{"compound": "BaPb₂Te₃", "space_group": "P3̄m1, No. 164", "method": "LDA (VWN)", "computed electronic band gap [eV]": 1.18}
{"compound": "Ga₃BP₄", "space_group": "R3m, No. 160", "system": "-2% uniaxial strain along [0001]", "method": "BEEF-vdW", "computed lowest direct band-gap energy E_dir [eV]": 0.688}
{"compound": "Rb2TeS2F4", "space_group": "C2/m", "method": "r²SCAN", "average volume per atom [Å^3/atom]": 22.9}
{"compound": "VRh3", "space_group": "Pm-3m", "method": "r2SCAN+rVV10", "computed electronic band gap [eV]": 0.00}
{"compound": "TiW2MoSi8", "space_group": "Cmmm", "method": "GGA-PBEsol", "room-temperature resistivity [micro-ohm cm]": 18.7}
{"compound": "MgY₂O₄", "space_group": "Cmce, No. 64", "method": "SevenNet-0 (machine-learned potential)", "min. optical phonon freq. at Γ (imag. as negative) [1/cm]": -140.6}
{"compound": "V₄CoAg", "space_group": "P4/mmm, No. 123", "method": "r²SCAN", "density [g/cm^3]": 7.689, "mean nearest-neighbour (NN) spacing [Å]": 2.536, "lattice constant a [Å]": 2.577, "lattice parameter c [Å]": 12.05, "mean first-shell distance at the V site [Å]": 2.704}
{"compound": "HfRuNiZn", "space_group": "Pmmm, No. 47", "method": "r²SCAN", "average volume per atom [Å^3/atom]": 14.3}
{"compound": "NbMo2", "space_group": "Cmcm", "method": "r2SCAN+rVV10", "density of states N(E) averaged over approximately EF ± 0.2 eV [states/eV per atom]": 0.479}
{"compound": "MgHfAu₂", "space_group": "Fm3̄m, No. 225", "method": "PET-OMAD-S (machine-learned potential)", "bulk modulus K [GPa]": 126}
{"compound": "SbInF6", "space_group": "R-3", "method": "WC", "min. optical phonon freq. at Γ (imag. as negative) [1/cm]": 73.12}
{"compound": "Y3GaN", "space_group": "Pm-3m", "method": "WC", "density of states N(E) averaged over approximately EF ± 0.2 eV [states/eV per atom]": 0.376}
{"compound": "Ti6SeO5", "space_group": "P-62m", "method": "r2SCAN+rVV10", "average volume per atom [Å^3/atom]": 10.8}
{"compound": "B2 rhodium aluminide", "system": "-2% biaxial strain in the (110) plane", "method": "CHGNet 0.3.0 (machine-learned potential)", "remark": "without LO-TO splitting", "highest-frequency Γ mode without LO–TO splitting [1/cm]": 212}
{"compound": "Li₂Cu", "space_group": "P4/mmm, No. 123", "method": "GGA-PBEsol", "bulk modulus K [GPa]": 35}
{"compound": "ordered Sc₀.₂₅In₀.₂₅Ga₀.₅N", "space_group": "I4̄, No. 82", "method": "GW (G0W0 from HSE06)", "computed lowest direct band-gap energy E_dir [eV]": 3.323}